According to r2SCAN, Mn8Co3Ni3Pt2 [Pm-3m] has a largest atomic moment of 3.62 μB, a magnetisation of 2.09 T, a size of the spin polarisation at Fermi level of 90 % and a lead of parallel spins over the best other order of 122.8 meV per magnetic atom.